1. TiO(SO4) (space group #15): the Bethe-Salpeter equation (on r²SCAN's bands) BSE binding energy of the lowest singlet exciton 1.217 eV, E(S1) − E(T1) 77.1 meV, oscillator strength of the first bright exciton along its strongest polarization direction 3.9 per nm³, first bright exciton's total oscillator strength 1.30 per nm³, offset above S1 of the lowest singlet exciton that is not optically dark 0.000 meV, energy separation from S1 to the first bright excitonic state 0.000 meV
2. As2S5 (space group #43): the Bethe-Salpeter equation (on r²SCAN's bands) BSE binding energy of the lowest singlet exciton 0.457 eV, E(S1) − E(T1) 231.0 meV, offset above S1 of the lowest singlet exciton that is not optically dark 0.000 meV